Computed values

FOSc [R-3m] / DFT-HSE06 / calculated band gap: 6.27 eV
FrRb2TaTe4 [P-42c], P222 order with 33% unlike pairs / sX-LDA / calculated band gap: 1.70 eV